[r2SCAN meta-GGA] Sr2Rh3PdGa4 in P-4m2: ρλ along the worst axis = 28.6 ×10⁻¹⁶ Ω m²
[r2SCAN meta-GGA] TiRhIr₂Al₄ in R-3m: ρλ along the worst axis = 21.6 ×10⁻¹⁶ Ω m²
[r2SCAN meta-GGA] In4Sn5Bi in P4/mmm: ρλ along the worst axis = 12.9 ×10⁻¹⁶ Ω m²
[r2SCAN meta-GGA] Nb₅Au₄Si₄ in I4/m: ρλ along the worst axis = 29.3 ×10⁻¹⁶ Ω m²